Calculated properties

## gaseous MnCp2, name: bis(cyclopentadienyl)manganese
ωB97M-V//ωB97X-D3(BJ) results
remark: far from the other functionals; a ground state's spin is unsure
AIE: 6.28 eV

## interstitial O₂ molecule in amorphous In-Ga-Zn oxide (In:Ga:Zn = 4:1:1), adjacent to a void, where the charge 0 state is a triplet O₂ molecule with one O bound to In (2.59 Å) and one bound to no metal
HSE06 (relaxed in HSE06) results
remark: a learned potential made the glass; not checked against measurements, and a related check on crystals missed; one site in one model
(2-/0) thermodynamic transition level below the conduction band edge: 0.50 eV
(-/0) thermodynamic transition level below the conduction band edge: 0.78 eV
(2-/-) thermodynamic transition level below the conduction band edge: 0.23 eV

## InGaZnO₄ with an amorphous structure, O atom (bonded to 1 In, 1 Ga and 1 Zn; 2.73 Å from the defect) at an O vacancy holding two H (charge +2; as one H on metal and a hydroxyl; the missing O was bonded to 3 In and 1 Zn; nearest metals In at 1.8 Å, Zn at 2.0 Å, In at 2.4 Å, In at 2.6 Å and Ga at 3.5 Å)
r²SCAN results
remark: such values missed their lab check; a learned potential made the glass; includes a lasting rearrangement of the glass
¹⁷O C_Q: 4.40 MHz
quadrupole asymmetry parameter η: 0.68

## hydroxylated monoclinic ZrO2(-111), with 4.5 bridging OH per nm², butanal adsorbed, 1.33 nm² cell
transition-state theory on optB88-vdW//r2SCAN+rVV10 results
remark: not checked against measurements; includes a rearrangement of the surface
activation energy of non-dissociative desorption at 250 °C (Arrhenius): 1.11 eV
log10 of the first-order rate constant for molecular desorption in s⁻¹ at 150 °C: 4.7
log10 of the first-order rate constant for molecular desorption in s⁻¹ at 250 °C: 7.3
log10 of the first-order rate constant for molecular desorption in s⁻¹ at 350 °C: 9.0
log10 of the first-order rate constant for molecular desorption in s⁻¹ at 450 °C: 10.2

## bare β-phase Si₃N₄ (0001) surface, reaction Hf(NEtMe)4 → Hf(NEtMe)3* + NEtMe* (dissociative adsorption), cell cross-section 1.50 nm² parallel to the surface
r2SCAN+rVV10 results
remark: not checked against measurements
binding energy before reaction (negative if bound): -6.11 eV
energy of the product at the best site found, relative to the separated reactants: -6.49 eV

## reaction Al(CH3CH(CH2)CH3)2(CH2CHCH2)* → Al(CH3CH(CH2)CH3)2* + CH2CHCH2* on Al/Co-terminated CoAl(110)
harmonic transition-state theory on optB88-vdW//rev-vdW-DF2 results
remark: the same calculation in rev-vdW-DF2 missed its lab check on barriers; a bond is so stretched that an adsorbate may be little more than its pieces; the program warned about an electronic state; no saddle, as the path falls straight to the products
log10 of the forward rate coefficient in s⁻¹ at 200 °C: 12.4
log10 of the forward rate coefficient in s⁻¹ at 300 °C: 12.5
log10 of the forward rate coefficient in s⁻¹ at 400 °C: 12.6

## dried amorphous SiO2, with strained, exposed Si and 1.4 free OH per nm², C atom (in C8H11O2Si; bonded to H and 2 C; one of 5 alike) of reacted SiPh(OMe)3 (split into C8H11O2Si (on O) and CH3O (on Si)), coverage 0.69 per nm²
r2SCAN ΔSCF on r2SCAN+rVV10 geometries results
remark: its lab check passed, but had no case like this; one small patch, and a learned potential made the glass; the surface is metastable, as it has a lower form; other products may be lower
EB(C 1s) (adsorbate-free surface E_vac = 0, calibrated to one experimental line): 289.53 eV

## Si-terminated PtSi(011) slab (axes b < a < c) carrying adsorbed CHCCHCCH
r2SCAN+rVV10//rev-vdW-DF2 results
remark: the same calculation in rev-vdW-DF2 missed its lab check
formation energy with CH₄(g) and H₂(g) as reference states: 7.29 eV

## polar orthorhombic HfO₂ (space group Pca2₁), in-plane lattice fixed to the polar phase's (101) plane at -3% biaxial strain, most stable orientation of this phase
DFT-LDA results
remark: not checked against measurements
total energy difference with respect to the Pca2_1 ferroelectric film: 0.0 meV per formula unit

## a-Ta₂O₅ (4.7 OH/nm²), reaction O-H* + Ru(tmm)(CO)3 → O-Ru(CO)3(tmm·H)* (Ru(tmm)(CO)3 = tricarbonyl(trimethylenemethane)ruthenium) at a full inhibitor layer of (dimethylamino)trimethylsilane (bound by SiMe3(NMe2) + H* → SiC3H9* + C2H7N; 3.9 per nm²), supercell area 1.27 nm², p_gas = 10 Pa
transition-state theory on optB88-vdW//r2SCAN+rVV10 results
remark: not checked against measurements; a structure isn't fully relaxed; from a constrained structure, not a true saddle; one patch of a glass that a learned potential made; the final products' energy is unknown; the slab has a lower form; with estimated vibrations
log10 of the net turnover frequency in s⁻¹ at 150 °C, neglecting competing reactions: -65.8
log10 of the net turnover frequency in s⁻¹ at 250 °C, neglecting competing reactions: -53.4
log10 of the net turnover frequency in s⁻¹ at 350 °C, neglecting competing reactions: -44.9

## CH adsorbed on Ru(10-11)
optB88-vdW//rev-vdW-DF2 results
remark: the same calculation in rev-vdW-DF2 missed its lab check
formation energy with CH₄(g) and H₂(g) as reference states: 0.05 eV

## F_O defect in a-In-Ga-Zn-O with a cation ratio of In:Ga:Zn = 2:3:1, O site, first coordination shell in the undefected structure: 2 Ga (1.87, 1.93 Å) + 1 In (2.18 Å)
HSE06 (relaxed in HSE06) results
remark: a learned potential made the glass; not checked against measurements; one site in one model
(-/+) thermodynamic transition level below the conduction band edge: -1.27 eV